- PtB (platinum monoboride) [#139], (112) surface, outermost layer B, subsurface 2 Pt: r²SCAN perpendicular relaxation of the outermost boron atoms away from the slab's central plane -0.37 angstrom
- SnGe2O6 [#15], (11-1) surface, outermost layer O, subsurface Ge: r²SCAN perpendicular relaxation of the outermost oxygen atoms away from the slab's central plane -0.07 angstrom
- ZnNiO2 [R-3m], (10-14) surface, ending in ZnNiO2 over ZnNiO2: r2SCAN+U perpendicular relaxation of the outermost oxygen atoms away from the slab's central plane 0.00 angstrom, perpendicular relaxation of the outermost nickel atoms away from the slab's central plane -0.04 angstrom, perpendicular relaxation of the outermost zinc atoms away from the slab's central plane -0.03 angstrom
- AgZnPO4 [P21/c], (021) surface, ending in ZnO over AgO2: r²SCAN perpendicular relaxation of the outermost zinc atoms away from the slab's central plane -0.41 angstrom, perpendicular relaxation of the outermost oxygen atoms away from the slab's central plane -0.02 angstrom
- ErPdSn [#62], (001) surface, outermost layer Er, subsurface PdSn: r²SCAN perpendicular relaxation of the outermost erbium atoms away from the slab's central plane -0.43 angstrom
- ScNi2Al [Fm-3m], (110) surface, ending in ScNi2Al over ScNi2Al: r²SCAN perpendicular relaxation of the outermost scandium atoms away from the slab's central plane 0.14 angstrom, perpendicular relaxation of the outermost nickel atoms away from the slab's central plane -0.18 angstrom, perpendicular relaxation of the outermost aluminum atoms away from the slab's central plane -0.06 angstrom
- SrMnO(BO3) [#62], (001) surface, outermost layer B, subsurface 2 O: r2SCAN+U perpendicular relaxation of the outermost boron atoms away from the slab's central plane -0.82 angstrom
- Ba2ZnO2F2 [I4/mmm], (110) surface, ending in half a plane of O over Ba2ZnF2: r²SCAN perpendicular relaxation of the outermost oxygen atoms away from the slab's central plane -0.17 angstrom
- CeReB4 [#55], (010) surface, outermost layer 2 B, subsurface Ce: r²SCAN perpendicular relaxation of the outermost boron atoms away from the slab's central plane -0.14 angstrom
- rocksalt calcium monoselenide [#225], (100) surface, outermost layer CaSe, subsurface CaSe: r2SCAN+rVV10 perpendicular relaxation of the outermost calcium atoms away from the slab's central plane -0.08 angstrom, perpendicular relaxation of the outermost selenium atoms away from the slab's central plane 0.05 angstrom
- simple cubic elemental bismuth, (111) surface, outermost layer Bi, subsurface Bi: r2SCAN+rVV10 perpendicular relaxation of the outermost bismuth atoms away from the slab's central plane 0.15 angstrom
- TeSe2 [#166], (0001) surface, outermost layer Se, subsurface Te: r2SCAN+rVV10 perpendicular relaxation of the outermost selenium atoms away from the slab's central plane -0.01 angstrom
- Ba5Fe4S11 [Pmn21], (100) surface, ending in S over Ba and BaS: r2SCAN+rVV10 perpendicular relaxation of the outermost sulfur atoms away from the slab's central plane -0.16 angstrom
- MnBe2 [P63/mmc], (10-11) surface, ending in half a plane of Be over 2 Be: r²SCAN perpendicular relaxation of the outermost beryllium atoms away from the slab's central plane -0.20 angstrom
- K2In2B2P4O16(OH)2 [P-1], (011) surface, ending in O over K: r²SCAN perpendicular relaxation of the outermost oxygen atoms away from the slab's central plane -0.08 angstrom
- TmPtSi [#62], (101) surface, outermost layer Tm2PtSi, subsurface Pt: r²SCAN perpendicular relaxation of the outermost silicon atoms away from the slab's central plane -0.08 angstrom, perpendicular relaxation of the outermost platinum atoms away from the slab's central plane -0.35 angstrom, perpendicular relaxation of the outermost thulium atoms away from the slab's central plane -0.06 angstrom
- Ag5(PO4)Se [#129], (001) surface, outermost layer Se, subsurface 4 Ag: r²SCAN perpendicular relaxation of the outermost selenium atoms away from the slab's central plane -0.01 angstrom
- NiPt5 [#123], (103) surface, outermost layer NiPt5, subsurface NiPt5: r²SCAN perpendicular relaxation of the outermost nickel atoms away from the slab's central plane -0.01 angstrom
- CsAuCl4 [C2/c], (10-1) surface, ending in Cl over Cl and CsAu: r2SCAN+rVV10 perpendicular relaxation of the outermost chlorine atoms away from the slab's central plane 0.00 angstrom
- Sr4Zn3F14 [#189], (10-10) surface, outermost layer Zn, subsurface 2 F: r²SCAN perpendicular relaxation of the outermost zinc atoms away from the slab's central plane -0.54 angstrom
- Ca5Ga3 [#140], (001) surface, outermost layer half a layer of Ga, subsurface 2 Ca: r²SCAN perpendicular relaxation of the outermost gallium atoms away from the slab's central plane -0.92 angstrom
- YMgCu4 [#216], (100) surface, outermost layer half a layer of Mg, subsurface 2 Cu: r²SCAN perpendicular relaxation of the outermost magnesium atoms away from the slab's central plane -0.14 angstrom
- ZrCoP [#62], (210) surface, outermost layer P, subsurface Zr: r²SCAN perpendicular relaxation of the outermost phosphorus atoms away from the slab's central plane -0.01 angstrom
- SrZnSb2 [#62], (410) surface, outermost layer ZnSb, subsurface Sr: r2SCAN+rVV10 perpendicular relaxation of the outermost antimony atoms away from the slab's central plane 0.14 angstrom, perpendicular relaxation of the outermost zinc atoms away from the slab's central plane -0.35 angstrom